formula, space group, case, theory, ionization energy [eV]
Cu2InAlS4, I-4, "(102) surface, ending in Cu2InAlS3 over S, from the bulk band edges", r²SCAN, 5.42
YCuOSe (101), "P4/nmm, #129", "Y termination above CuO, from the bulk band edges", HSE, 3.69
PbCl2-type europium(II) chloride (100), -, "Cl termination above Cl and 2 Eu, from the bulk band edges", HSE, 5.69
RuSbTe (100), "P2₁, #4", "SbTe termination above 2 Ru, from the bulk band edges", r²SCAN, 4.94
gallium niobate (100), "C2/m, #12", "O termination above Nb, from the bulk band edges", HSE, 10.98
BiScMoO₆ (11-24), "P-31c, #163", "O termination above O and BiScMoO₂, from the bulk band edges", HSE, 6.61
hexagonal barium aluminate (10-10), "P6₃, #173", "O termination above 2 Al, from the bulk band edges", HSE, 7.69
Zn₂FeAl₃O₈ (01-12), "R-3m, #166", "a half layer of Al₂O₄ termination above Zn, from the bulk band edges", HSE, 7.42
Sr₄SnSe₅ (100), "I4, #79", "SrSe termination above SrSe, SrSe and SrSe, from the bulk band edges", r2SCAN+rVV10, 4.04
Ce3BeCrS7, P63, "(10-10) surface, ending in half a plane of Cr over S, S and S, from the bulk band edges", r²SCAN, 4.01
ZnBeSe2, Pna21, "(110) surface, ending in Zn over Se, from the bulk band edges", r²SCAN, 6.02
Zn2HfO4, C2/m, "(100) surface, ending in Zn over O, from the bulk band edges", HSE, 7.14